Simulation summary

Crystal, Symmetry, Functional, Result
PdRu3Y4, "P4/mmm, No. 123", r²SCAN, interband contribution to ε2 at 3 eV 9.9; interband contribution to ε2 at 5 eV 9.4
In3AgPdIrY3, "P-6, No. 174", r²SCAN, Re εr at 633 nm wavelength -1.1; imaginary relative permittivity (2nk) at 633 nm 20
Ni2Pd3O8, C2/m, r2SCAN+U shifted to the HSE06 gap, refractive index at 589 nm in a direction 11° from the a axis 2.96; RI at 589 nm (along b) 3.13; refractive index at 19° from [001] at a wavelength of 589 nm 3.19
wurtzite-derived Zn2PN3, -, r2SCAN shifted to the HSE06 gap, refractive index in the long-wavelength limit 2.14; electronic part of the relative permittivity (εel) 4.59; refractive index n (λ = 589 nm) 2.18; long-wavelength birefringence 0.008; optical anisotropy Δn (589 nm) 0.009; Abbe's number 40